We ran LAK on r2SCAN geometries on an In atom (bonded to 5 O at 2.06 to 2.23 Å) in amorphous InGaZnO4 (cooled at 3 K/ps) (defect-free, quenched sample 2) (remark: such values missed their lab check, which had only other elements; a learned potential made the glass; the sign means little, as η is near 1) and found that its C_Q (e²qQ/h) of ¹¹⁵In is 232 MHz.